| Crystal | Case | Method | Remark | Smallest bonded O–La distance [Å] | Longest O-La bond distance [Å] |
|---|---|---|---|---|---|
| pristine (0001) facet of hexagonal-phase La₂O₃ | surface O atom (bonded to 4 La; 1.1 Å below the adsorbate-free surface's top heavy atom) beside reacted H2S (split into SH (on La) and H (on O)), coverage 0.83 × 10¹⁴ cm⁻² | r2SCAN+rVV10 | other products may be lower | 2.37 | 2.42 |